First-principles data

## monoclinic Al5NAs2PSb (space group Cm, No. 8)
HSE06 hybrid DFT results
mixing energy relative to Al5NAs3Sb and Al5NP3Sb in the Cm structure: -1.515 meV per atom